Simulation summary

| Formula | Symmetry | Method | Result |
|---|---|---|---|
| Bi1 Cu1 Yb1 | P6_3mc | DFT-r2SCAN | volume 23.1 Å³ per atom |
| Au1 Sm1 Sn1 | P6_3mc | DFT-r2SCAN | sunlight absorbed by an opaque piece 48 %; daylight through a 10 nm film 14 %; width of hyperbolic range 0.00 eV; mean interband ε2 from 800 to 2500 nm 13 |
| Ag5 Pt1 | P-62m | DFT-r2SCAN | shear modulus 35.4 GPa; Young's modulus 97.0 GPa; Poisson ratio 0.37; density 12 g/cm³; hydrostatic bulk modulus 124 GPa; universal anisotropy index 0.32 |
| HgCdTe2 | Pnma | r2SCAN+rVV10 | electron density of states mass 0.16 m_e; effective density of conduction states at 300 K 1.6e+18 per cm³; distance to the next conduction band 0.46 eV; hole mass 0.34 m_e; hole density of states mass 0.63 m_e; effective density of valence states at 300 K 1.3e+19 per cm³ |
| B1 C1 Hf4 S2 | P2/m | DFT-r2SCAN | unscreened plasma energy of free electrons 4.37 eV; least unscreened plasma energy over polarisations 2.41 eV; lowest plasmon 21.06 eV; sunlight absorbed by an opaque piece 49 %; daylight through a 10 nm film 51 %; width of hyperbolic range 0.84 eV |
| Cu2 F9 Tl3 Zn1 | P-3m1 | DFT-r2SCAN | volume 13.8 Å³ per atom |
| Au1 Ca1 Cd1 In1 | Cmc2_1 | DFT-r2SCAN | formation energy -0.59 eV per atom |
| F8 Li1 Pu2 | C2/m | DFT-r2SCAN | magnetic moment 0.00 μB per atom |